DFT results

* ZnCuMo2O8 (space group P-1): DFT (PBEsol) (remark: doubtful: the cell and its end members may not have kept one structure) energy of mixing from CuMoO4 and ZnMoO4 in the C2/c structure 2.761 meV/atom